Computed values

formula; symmetry; system; method; remark; result
ZnGaAlSe4; I-4; electrons; HSE06+SOC; -; "Seebeck coefficient at 600 K (doping 1e+18 per cm³) -380 μV/K; Seebeck coefficient at 600 K (doping 1e+19 per cm³) -195 μV/K; Seebeck coefficient at 600 K (doping 1e+20 per cm³) -93 μV/K"
ordered Ba₀.₅Sr₀.₅F₂; No. 141; holes in the valence band; HSE06+SOC; The holes are so heavy that they may hop rather than move in bands, which the calculation assumes; "Seebeck coefficient at 600 K (doping 1e+18 per cm³) 871 μV/K; Seebeck coefficient at 600 K (doping 1e+19 per cm³) 673 μV/K; Seebeck coefficient at 600 K (doping 1e+20 per cm³) 474 μV/K; Seebeck coefficient at 600 K (doping 1e+21 per cm³) 275 μV/K"
ordered Ge₀.₂₅Si₀.₇₅O₂; No. 154; n-type carriers; r2SCAN+SOC; -; "Seebeck coefficient at 600 K (doping 1e+18 per cm³) -506 μV/K; Seebeck coefficient at 600 K (doping 1e+19 per cm³) -310 μV/K; Seebeck coefficient at 600 K (doping 1e+20 per cm³) -134 μV/K"
ordered Hg₀.₅Cd₀.₅S; No. 31; n-type carriers; HSE06+SOC; -; "Seebeck coefficient at 600 K (doping 1e+18 per cm³) -320 μV/K; Seebeck coefficient at 600 K (doping 1e+19 per cm³) -144 μV/K; Seebeck coefficient at 600 K (doping 1e+20 per cm³) -45 μV/K"
cristobalite-type PON; No. 24; holes in the valence band; r2SCAN+SOC; -; "Seebeck coefficient at 600 K (doping 1e+18 per cm³) 688 μV/K; Seebeck coefficient at 600 K (doping 1e+19 per cm³) 490 μV/K; Seebeck coefficient at 600 K (doping 1e+20 per cm³) 296 μV/K; Seebeck coefficient at 600 K (doping 1e+21 per cm³) 127 μV/K"
ThZr2F12; C2/m; holes; HSE06+SOC; The holes are so heavy that they may hop rather than move in bands, which the calculation assumes; "Seebeck coefficient at 600 K (doping 1e+18 per cm³) 839 μV/K; Seebeck coefficient at 600 K (doping 1e+19 per cm³) 641 μV/K; Seebeck coefficient at 600 K (doping 1e+20 per cm³) 442 μV/K; Seebeck coefficient at 600 K (doping 1e+21 per cm³) 240 μV/K"
AsTeS₂; No. 1; n-type carriers; HSE06+SOC; -; "Seebeck coefficient at 600 K (doping 1e+18 per cm³) -586 μV/K; Seebeck coefficient at 600 K (doping 1e+19 per cm³) -388 μV/K; Seebeck coefficient at 600 K (doping 1e+20 per cm³) -195 μV/K; Seebeck coefficient at 600 K (doping 1e+21 per cm³) -48 μV/K"
alpha-Bi₂Mo₃O₁₂; -; holes in the valence band; DFT-HSE06; -; "Seebeck coefficient at 600 K (doping 1e+18 per cm³) 686 μV/K; Seebeck coefficient at 600 K (doping 1e+19 per cm³) 488 μV/K; Seebeck coefficient at 600 K (doping 1e+20 per cm³) 292 μV/K; Seebeck coefficient at 600 K (doping 1e+21 per cm³) 110 μV/K"
BaSc₂F₈; No. 12; holes in the valence band; r2SCAN+SOC; The holes are so heavy that they may hop rather than move in bands, which the calculation assumes; "Seebeck coefficient at 600 K (doping 1e+18 per cm³) 835 μV/K; Seebeck coefficient at 600 K (doping 1e+19 per cm³) 637 μV/K; Seebeck coefficient at 600 K (doping 1e+20 per cm³) 438 μV/K; Seebeck coefficient at 600 K (doping 1e+21 per cm³) 235 μV/K"
NASICON LiTi₂(PO₄)₃; -; n-type carriers; HSE06+SOC; The electrons are so heavy that they may hop rather than move in bands, which the calculation assumes; "Seebeck coefficient at 600 K (doping 1e+18 per cm³) -824 μV/K; Seebeck coefficient at 600 K (doping 1e+19 per cm³) -626 μV/K; Seebeck coefficient at 600 K (doping 1e+20 per cm³) -428 μV/K; Seebeck coefficient at 600 K (doping 1e+21 per cm³) -232 μV/K"
K₂TiS₃; No. 15; holes in the valence band; r2SCAN+SOC; -; "Seebeck coefficient at 600 K (doping 1e+18 per cm³) 678 μV/K; Seebeck coefficient at 600 K (doping 1e+19 per cm³) 480 μV/K; Seebeck coefficient at 600 K (doping 1e+20 per cm³) 284 μV/K; Seebeck coefficient at 600 K (doping 1e+21 per cm³) 108 μV/K"
Mg₂InTaO₆; No. 146; holes in the valence band; HSE06+SOC; -; "Seebeck coefficient at 600 K (doping 1e+18 per cm³) 801 μV/K; Seebeck coefficient at 600 K (doping 1e+19 per cm³) 603 μV/K; Seebeck coefficient at 600 K (doping 1e+20 per cm³) 406 μV/K; Seebeck coefficient at 600 K (doping 1e+21 per cm³) 218 μV/K"
ScIr₃Si₇; No. 167; holes in the valence band; HSE06+SOC; -; "Seebeck coefficient at 600 K (doping 1e+18 per cm³) -33 μV/K; Seebeck coefficient at 600 K (doping 1e+19 per cm³) -18 μV/K; Seebeck coefficient at 600 K (doping 1e+20 per cm³) 62 μV/K"
Y₂MgZrO₆; No. 14; n-type carriers; HSE06+SOC; -; "Seebeck coefficient at 600 K (doping 1e+18 per cm³) -632 μV/K; Seebeck coefficient at 600 K (doping 1e+19 per cm³) -434 μV/K; Seebeck coefficient at 600 K (doping 1e+20 per cm³) -244 μV/K; Seebeck coefficient at 600 K (doping 1e+21 per cm³) -98 μV/K"
GeS; No. 11; n-type carriers; r2SCAN+SOC; The undoped crystal's own electrons and holes change the coefficient by 10 μV/K or more up to 10¹⁹ per cm³ at 600 K and up to 10¹⁹ at 900 K, and the second set's often at heavier doping and lower temperature too. Those values hang on the gap, and on giving electrons and holes the same relaxation time. r2SCAN usually makes a gap too narrow. HSE06 gives these bands a gap of 0.47 eV; "Seebeck coefficient at 600 K (doping 1e+18 per cm³) -93 μV/K; Seebeck coefficient at 600 K (doping 1e+19 per cm³) -215 μV/K; Seebeck coefficient at 600 K (doping 1e+20 per cm³) -86 μV/K"
LaSi3N5; P212121; electrons; r2SCAN+SOC; -; "Seebeck coefficient at 600 K (doping 1e+18 per cm³) -760 μV/K; Seebeck coefficient at 600 K (doping 1e+19 per cm³) -562 μV/K; Seebeck coefficient at 600 K (doping 1e+20 per cm³) -364 μV/K; Seebeck coefficient at 600 K (doping 1e+21 per cm³) -170 μV/K"
Mg₂ZnMoO₆; No. 146; n-type carriers; r2SCAN+SOC; -; "Seebeck coefficient at 600 K (doping 1e+18 per cm³) -817 μV/K; Seebeck coefficient at 600 K (doping 1e+19 per cm³) -619 μV/K; Seebeck coefficient at 600 K (doping 1e+20 per cm³) -420 μV/K; Seebeck coefficient at 600 K (doping 1e+21 per cm³) -222 μV/K"
Cu2HgGeSe2S2; C2; holes; r2SCAN+SOC; The undoped crystal's own electrons and holes change the coefficient by 10 μV/K or more up to 10¹⁹ per cm³ at 300 K, up to 10²⁰ at 600 K and up to 10²⁰ at 900 K, and the second set's often at heavier doping and lower temperature too. Those values, of which some even have their sign reversed, hang on the gap, and on giving electrons and holes the same relaxation time. r2SCAN usually makes a gap too narrow. HSE06 gives these bands a gap of 0.74 eV; "Seebeck coefficient at 600 K (doping 1e+18 per cm³) -57 μV/K; Seebeck coefficient at 600 K (doping 1e+19 per cm³) 80 μV/K; Seebeck coefficient at 600 K (doping 1e+20 per cm³) 258 μV/K; Seebeck coefficient at 600 K (doping 1e+21 per cm³) 122 μV/K"
Cd₂GeP₄; No. 62; n-type carriers; HSE06+SOC; -; "Seebeck coefficient at 600 K (doping 1e+18 per cm³) -602 μV/K; Seebeck coefficient at 600 K (doping 1e+19 per cm³) -404 μV/K; Seebeck coefficient at 600 K (doping 1e+20 per cm³) -211 μV/K; Seebeck coefficient at 600 K (doping 1e+21 per cm³) -54 μV/K"
GeAs2Se4; R-3m; holes; HSE06+SOC; -; "Seebeck coefficient at 600 K (doping 1e+18 per cm³) 673 μV/K; Seebeck coefficient at 600 K (doping 1e+19 per cm³) 480 μV/K; Seebeck coefficient at 600 K (doping 1e+20 per cm³) 285 μV/K; Seebeck coefficient at 600 K (doping 1e+21 per cm³) 110 μV/K"
glaserite-type K₃LuV₂O₈; -; holes in the valence band; r2SCAN+SOC; The holes are so heavy that they may hop rather than move in bands, which the calculation assumes; "Seebeck coefficient at 600 K (doping 1e+18 per cm³) 860 μV/K; Seebeck coefficient at 600 K (doping 1e+19 per cm³) 662 μV/K; Seebeck coefficient at 600 K (doping 1e+20 per cm³) 464 μV/K; Seebeck coefficient at 600 K (doping 1e+21 per cm³) 267 μV/K"
diopside-type CaMgGe₂O₆; -; holes in the valence band; HSE06+SOC; -; "Seebeck coefficient at 600 K (doping 1e+18 per cm³) 757 μV/K; Seebeck coefficient at 600 K (doping 1e+19 per cm³) 559 μV/K; Seebeck coefficient at 600 K (doping 1e+20 per cm³) 361 μV/K; Seebeck coefficient at 600 K (doping 1e+21 per cm³) 170 μV/K"
Ca₆Te₅Se; No. 12; holes in the valence band; HSE06+SOC; -; "Seebeck coefficient at 600 K (doping 1e+18 per cm³) 543 μV/K; Seebeck coefficient at 600 K (doping 1e+19 per cm³) 346 μV/K; Seebeck coefficient at 600 K (doping 1e+20 per cm³) 163 μV/K; Seebeck coefficient at 600 K (doping 1e+21 per cm³) 48 μV/K"
Y₂Cu₂O₂SeS; No. 99; n-type carriers; r2SCAN+SOC; -; "Seebeck coefficient at 600 K (doping 1e+18 per cm³) -461 μV/K; Seebeck coefficient at 600 K (doping 1e+19 per cm³) -268 μV/K; Seebeck coefficient at 600 K (doping 1e+20 per cm³) -110 μV/K; Seebeck coefficient at 600 K (doping 1e+21 per cm³) -68 μV/K"